Calculations on the etch step (*O)3Si(CH3) + HF(g) + H2O(g) → (*O)3SiF + CH4(g) + H2O(g) (HF replacing CH3, with H2O as the proton's relay) on amorphous SiO2 with 4.1 Si-CH3 per nm² (initial bond lengths at one Si site: Si–O 1.62, 1.64, 1.67 Å, Si–C 1.85 Å, cell area 1.45 nm²) with HSE06-D3(BJ)//r2SCAN+rVV10 (remark: r2SCAN+rVV10 missed its lab check on barriers; a lower path may exist; may include the release of crowding strain; one patch of a glass that a learned potential made; one site of one small amorphous model) yield an Ea from the adsorbed state of 2.42 eV, a ΔETS (relative to the separated reactants) of 1.46 eV and a barrier for the reverse step, starting from the adsorbed products of 3.41 eV.
Calculations on the reaction Hf(NMe2)4 → Hf(NMe2)3* + NMe2* (Hf(NMe2)4 = tetrakis(dimethylamido)hafnium) on bare noncrystalline HfO2 (in-plane cell area 1.19 nm², pressure of the gas 10 Pa) with transition-state theory on ωB97M-V//r2SCAN+rVV10 (remark: r2SCAN+rVV10 missed its lab check on sticking probabilities; one patch of a glass that a learned potential made; other bonds change too; the adsorbed molecule has a nearly broken bond) yield a log10 of the net rate per site in s⁻¹ at 150 °C, for this reaction in the absence of competing ones of 4.1, a log10 of the net rate per site in s⁻¹ at 250 °C, for this reaction in the absence of competing ones of 4.1, a log10 of the net rate per site in s⁻¹ at 350 °C, for this reaction in the absence of competing ones of 4.0 and a log10 of the net rate per site in s⁻¹ at 450 °C, for this reaction in the absence of competing ones of 4.0.